DFT results

* GdCdGa (P6₃/mmc), keeping the GdZnGa lattice: DFT-r2SCAN density of states within about 0.2 eV of the Fermi level 0.428 states/eV per atom, spin polarisation near the Fermi level -0.67 %, largest spin moment on one atom 6.912 μB
* Mn₂FePtPd₂ (P4mm), [110] axis strained uniaxially by +3%: DFT-PBEsol (remark: not the ground state) volume 14.1 Å³/atom